DFT results

optB88-vdW//rev-vdW-DF2 run on adsorbed SiH3 on Mo(321) with preadsorbed Br at 7.2 atoms/nm², surface cell area 1.11 nm² (remark: the same calculation in rev-vdW-DF2 missed its lab check on clean surfaces; an adsorbed state may be short-lived) finished: formation energy (against SiH4(g) and H2(g)) = -1.24 eV, change in adsorption energy from the clean surface (positive if weaker) = 1.01 eV
RPBE on r2SCAN geometries run on dinickel silicide in Pnma, vacancy-mediated migration of lanthanum, Ni sublattice, paired with V_Ni, lattice parameters b < a < c (remark: not checked against measurements; the whole cell distorts, so it may depend on the cell's size; activation energies built on it missed their lab check) finished: migration barrier (along [010]) = 1.94 eV, upper bound on the migration barrier (in all three dimensions) = 2.11 eV, top of the highest hop in which the guest moves (above the lowest guest-vacancy pair) = 1.90 eV
LC-ωPBE-D3(BJ)/SMD//B3LYP-D4 run on the aqueous oxidation of the Ge-H bond of Ge(GeH3)2(OH)-H (a cluster model of germanium) by H2O2, 3 further explicit waters, etchant at 1 mol/L, an alternative to the lowest path found, multistep oxidation (remark: this method missed its lab check; ωB97M-V's barriers for Ge and SiGe are far above those from measured etch rates) finished: Gibbs energy barrier at 25 °C (largest rise from the reactants or any minimum reached first) = 179.4 kJ/mol
LAK with a full core hole on r2SCAN geometries run on amorphous oxide of Ga and Zn in the atomic ratio 5:1, O atom (neighbours Ga at 1.83 Å (which has 4 O), Ga at 1.92 Å (4 O), Ga at 1.96 Å (5 O), Zn at 2.39 Å (5 O); 3.71 Å from the defect) at an O vacancy (charge +2; the missing O was bonded to 3 Ga; nearest metals Ga at 1.9 Å, Ga at 2.6 Å, Ga at 2.8 Å, Ga at 3.0 Å and Ga at 3.0 Å) (remark: such values missed their lab check; a learned potential made the glass; includes a lasting rearrangement of the glass) finished: shift of the onset of the O K-edge absorption (relative to the same atom without the defect) = 0.76 eV, shift of the centroid of the O K-edge absorption (relative to the same atom without the defect) = 0.11 eV